Compound & Symmetry & Case & Functional & Result \\
\hline
SnV$_{2}$ & I4/mmm & at 3 gigapascals & r2SCAN & lattice constant a 3.235 Å; lattice constant c 8.822 Å; density 7.936 g/cm³; mean distance to the nearest neighbour 2.628 Å; shortest distance from V to its first shell of neighbours 2.555 Å; longest distance from V to its first shell of neighbours 2.812 Å \\
Ca$_{2}$ISb & R-3m & in the Pb$_{2}$SbI lattice & SCAN+rVV10 & theoretical smallest direct gap 1.812 eV \\